DFT results

At the PBEsol level, Hf3Pd5 in P4/mmm shows a lowest optical phonon at the zone centre (negative if imaginary) of 53.41 cm⁻¹.